Computed values

Within r²SCAN, AgCuCdSnSeS3 (P1, no. 1) is found to have an effective mass of electrons of 0.07 mₑ.
Within PBEsol, TiAl3-type VPd3 (+1% (001) biaxial strain) is found to have a density of states N(E) averaged over approximately E_F ± 0.2 eV of 0.829 states/eV per atom, an average band velocity magnitude at E_F of 2.875 10⁵ m/s, a spin polarization near E_F of 22.09 %, a largest single-site spin moment (m_max) of 0.358 Bohr magnetons, a total energy per atom referenced to zero strain of 2.385 meV per atom and an average in-plane normal stress (+ tensile, − compressive) of 2.733 GPa.
KAsO3 (R-3, no. 148) was studied in HSE06, where its ΔH_f equals -1.50 eV per atom.
TaTi5C3 (P31m, no. 157) was studied in SG4, where its ΔH_f equals -0.66 eV per atom.
LaAuSi (Pmma) was studied in PBEsol, where its bulk modulus B equals 90 GPa.
Ti2ZrS4Se2 (P3m1, no. 156) (-0.5% (0001) biaxial strain) was studied in r2SCAN+D3(BJ), where its lowest optical phonon frequency at Γ (imaginary shown as negative) equals 26.24 cm^-1.
Rb2TeBrCl5 (Cm, no. 8) was studied in SevenNet-l3i5 (machine-learned potential), where its ΔH_f equals -1.30 eV per atom.
LiSrAs (P4/nmm, no. 129) was studied in LDA, where its calculated minimum direct band gap equals 0.782 eV.
InAl2N3 (P-3m1, no. 164) (under an applied pressure of 12 GPa) was studied in r²SCAN, where its calculated bandgap energy equals 3.54 eV.
Within r²SCAN, MoNb6Pd (I4/mmm) is found to have a 300 K lattice-scattering resistivity in the basal plane of 20.11 μΩ cm, a phonon-limited resistivity along the c axis at room temperature of 32.44 μΩ cm, a total EPC strength λ of 0.511 and a mean free path l_e of conduction electrons at room temperature of 5.611 nm.
KRbCdZn2Se4 (Cm, no. 8) was studied in r2SCAN+D4, where its effective mass of electrons equals 0.21 mₑ.
CdGa (P-6m2, no. 187) (with the lattice vectors of MgGa) was studied in PBEsol, where its density of states N(E) averaged over approximately E_F ± 0.2 eV equals 0.393 states/eV per atom, its free-carrier plasma energy averaged over all directions equals 10.53 eV, its intraband plasma frequency ω_p (E ∥ ab) equals 10.32 eV, its intraband plasma energy for polarisation parallel to the c axis equals 10.92 eV, its ρ × λ (directional average) equals 6.513 10⁻¹⁶ Ω m² and its (ρλ)_ab equals 6.790 10⁻¹⁶ Ω m².